First-principles data

compound  case  theory  remark  result
amorphous In-Ga oxide (In:Ga = 2:1)  In atom (with a share of the trapped electrons; neighbours O at 2.12, 2.23, 2.28 and 2.43 Å; nearest metal Ga at 2.96 Å; 1.72 Å from the defect) at an O vacancy (charge 0; the missing O was bonded to 2 In and 1 Ga; nearest metals In at 1.7 Å, Ga at 1.9 Å, In at 2.4 Å, In at 3.4 Å and In at 3.4 Å)  r²SCAN  such values missed their lab check, which had only other elements; a learned potential made the glass; it may ionize in a larger cell  quadrupole coupling C_Q of ¹¹⁵In -288 MHz; field-gradient asymmetry η 0.45
amorphous InGaZnO_x (In/Ga/Zn molar ratio 3/1/1)  In atom (bonded to 6 O at 2.09 to 2.35 Å), defect-free, quenched sample 7  r²SCAN with semicore states  such values missed their lab check, which had only other elements; a learned potential made the glass; the sign means little, as η is near 1  quadrupole coupling C_Q of ¹¹⁵In 138 MHz
amorphous ternary oxide containing indium and gallium in a mole ratio of 1 to 2  In atom (bonded to 6 O at 2.09 to 2.32 Å), defect-free, quenched sample 7  r²SCAN with semicore states  such values missed their lab check, which had only other elements; a learned potential made the glass  quadrupole coupling C_Q of ¹¹⁵In 278 MHz
amorphous InGaZnO_x (In/Ga/Zn molar ratio 3/2/1)  In atom (bonded to 5 O at 2.06 to 2.17 Å), defect-free, quenched sample 3  r²SCAN with semicore states  such values missed their lab check, which had only other elements; a learned potential made the glass  quadrupole coupling C_Q of ¹¹⁵In 175 MHz
amorphous InGaZnO_x (In/Ga/Zn molar ratio 4/1/1)  In atom (bonded to 6 O; 3.22 Å from the defect) at an O vacancy holding two H (charge +2; as one H on metal and a hydroxyl; the missing O was bonded to 3 In and 1 Zn; nearest metals In at 2.1 Å, In at 2.3 Å, Zn at 2.3 Å, In at 2.6 Å and Ga at 3.3 Å)  LAK on r²SCAN geometries  such values missed their lab check, which had only other elements; a learned potential made the glass; the sign means little, as η is near 1  quadrupole coupling C_Q of ¹¹⁵In -239 MHz
amorphous InGaZnO_x (In/Ga/Zn molar ratio 2/1/2)  In atom (bonded to 5 O; to 6 O without the defect; 2.73 Å from the defect) at an O vacancy (charge +2; the missing O was bonded to 2 In, 1 Ga and 1 Zn; nearest metals Ga at 1.6 Å, Zn at 1.9 Å, In at 2.5 Å, In at 2.7 Å and In at 3.3 Å)  HSE06 on r²SCAN geometries  such values missed their lab check, which had only other elements; a learned potential made the glass; includes a lasting rearrangement of the glass  quadrupole coupling C_Q of ¹¹⁵In -188 MHz
amorphous InGaZnO_x (In/Ga/Zn molar ratio 2/3/1)  In atom (bonded to 6 O; 2.77 Å from the defect) at an O vacancy with one H 4.2 Å away (charge -1; as H on metal; the missing O was bonded to 2 In and 2 Ga; the metals nearest to the vacant site are In at 1.6 Å, Zn at 1.8 Å, Ga at 1.9 Å, Ga at 3.1 Å and Ga at 3.6 Å)  r²SCAN  such values missed their lab check, which had only other elements; a learned potential made the glass; it may ionize in a larger cell; metals trap two of the electrons, and in HSE06 such forms are almost never as stable as charge +1  quadrupole coupling C_Q of ¹¹⁵In 181 MHz; field-gradient asymmetry η 0.29
amorphous In-Zn oxide (In:Zn = 1:1)  In atom (bonded to 5 O; 3.32 Å from the defect) at an O vacancy holding one H (charge -1; as H on metal; the missing O was bonded to 1 In and 3 Zn; nearest metals Zn at 2.2 Å, Zn at 2.2 Å, Zn at 2.2 Å, In at 2.3 Å and Zn at 2.7 Å)  r²SCAN  such values missed their lab check, which had only other elements; a learned potential made the glass; it may ionize in a larger cell; metals trap two of the electrons, and in HSE06 such forms are almost never as stable as charge +1; the sign means little, as η is near 1  quadrupole coupling C_Q of ¹¹⁵In -120 MHz; field-gradient asymmetry η 0.90